Simulation summary

Formula	System	Theory	Remark	Result
substrate-free ultrathin HfO$_2$ film (polar orthorhombic Pmn21 parent phase, (011) orientation, 5 cation layers)	Miller indices referred to a 3.4 × 5.1 × 3.8 Å cell, under +1.5% biaxial strain, clean surfaces	one-shot HSE06 on r²SCAN+rVV10 orbitals and geometries	this method missed its lab check; the k-mesh can miss a band edge	IE from the bulk valence band edge (P⁺ face) 8.39 eV; bulk-referenced IP on the negative side of the polarization 8.39 eV
vacuum-separated ZrO$_2$ (111) slab containing 5 cation planes and constructed from the non-centrosymmetric orthorhombic structure (space group Pca2_1)	biaxially strained by -3%, bare surfaces, polar axis [001], surface polarity assigned as cut	r²SCAN+rVV10	not checked against measurements; the film left that phase as it relaxed, and what it became depends on the search; the k-mesh can miss a band edge	ionization potential E$_{vac}$ − E$_{VBM}$ at the positively polarized surface 7.44 eV; ionisation energy at the polarisation's negative face 7.44 eV; EA (positive polar face) 3.09 eV; χ (P⁻ surface) 3.09 eV; calculated band-gap energy (counting any surface states) 4.3 eV
vacuum-separated Hf$_{0.5}$Zr$_{0.5}$O$_2$ (100) slab containing 6 cation planes and constructed from the non-centrosymmetric orthorhombic structure (space group Pca2_1)	polar axis along c, alternating Hf/Zr layers, 1 extra O per 26 Å² on each face, bound as peroxide	one-shot HSE06 on r²SCAN+rVV10 orbitals and geometries	not checked against measurements; the k-mesh can miss a band edge	ionization potential E$_{vac}$ − E$_{VBM}$ at the positively polarized surface 8.02 eV; ionisation energy at the polarisation's negative face 8.20 eV; EA (positive polar face) 2.65 eV; χ (P⁻ surface) 2.83 eV; calculated band-gap energy (counting any surface states) 5.4 eV